DFT results

According to HSE06 (partly with r²SCAN force constants) + T-matrix and Boltzmann transport, Hf$_{C}$ in β-SiC (neutral, Hf relaxed off the site, like an interstitial beside a vacancy, 1e20 defects/cm³) (remark: the same calculation in r2SCAN missed its lab check; from a small supercell, whose images affect the defect strongly) has an average defect scattering rate of 2 THz phonons from the force-constant difference alone of 0.45 ns⁻¹, an average defect scattering rate of 3 THz phonons from the force-constant difference alone of 3.0 ns⁻¹, an average defect scattering rate of 4 THz phonons from the force-constant difference alone of 17 ns⁻¹, an average defect scattering rate of 6 THz phonons from the force-constant difference alone of 180 ns⁻¹, an average defect scattering rate of 8 THz phonons from the force-constant difference alone of 200 ns⁻¹ and an average defect scattering rate of 12 THz phonons from the force-constant difference alone of 150 ns⁻¹.